Simulation summary

ordered Ca4Sn0.5Ge0.5P in I4/mmm, at 2 GPa
functional: r2SCAN
lowest optical phonon at the zone centre (negative if imaginary): 79.23 cm⁻¹

Na2LiRhCl6 in R3, +0.8% uniaxial strain along [0001]
functional: r2SCAN
lowest optical phonon at the zone centre (negative if imaginary): 67.16 cm⁻¹
mean electronic relative permittivity: 2.933
long-wavelength refractive index (mean over directions): 1.712
birefringence (extraordinary less ordinary index): -0.121